Ti3Bi2 (space group R-3m) by r2SCAN → heat of formation -0.2 eV/atom
(101)-oriented Pb4InTe5 surface (space group No. 12) by r2SCAN → E_ad (intact H2O, r2SCAN) -0.38 eV
Rb2(SH)I (space group No. 11) by r²SCAN+rVV10 → modulus of rigidity (G) 6 GPa, elastic modulus 15 GPa
La5AgSe8 (space group I-4) by r²SCAN+rVV10 → heat of formation -2.1 eV/atom
Hg8Cd7PtTe8Se8 (space group No. 1) by r²SCAN+rVV10 → net spin moment 0.0 μ_B/atom
Sr3MnTi2O9 (space group P4/mmm) by r2SCAN → net spin moment 0.0 μ_B/atom
AgGe2Te3 (space group No. 164) by r²SCAN+rVV10 → net spin moment 0.0 μ_B/atom
Nb4N5 (space group No. 87), native nitrogen interstitial (N(i)) by r2SCAN → binding energy E_b of one inserted N atom -2.11 eV, volume change on inserting one N atom 3.7 Å^3, M_tot(host cell + one N atom) − M_tot(host cell) 0.00 Bohr magnetons